We ran PBE0-D3(BJ)//ωB97X-D3(BJ) on gaseous WCl2Br3 (name: tribromodichlorotungsten) (remark: not checked against measurements) and found that its vertical ionization energy is 8.42 eV, its adiabatic ionization energy is 8.28 eV, its vertical electron affinity is 3.12 eV, its adiabatic electron affinity is 3.41 eV and its anion vertical detachment energy is 3.53 eV.